Simulation summary

1. LiSbTe2 (R-3m): PBEsol (remark: without LO-TO splitting) ω_max(Γ) 216 1/cm